Computed values

Pt2AuGa2 [P4/mbm], (100) surface, 3.7 Å film by DFT (r2SCAN) → near-Fermi-level density of states (DOS, window half-width ≈ 0.2 eV) 0.418 states/eV per atom
HfTiCrN3 [P3m1] by hybrid DFT (HSE06) (remark: not the ground state) → magnetic moment per atom 0.34 μB per atom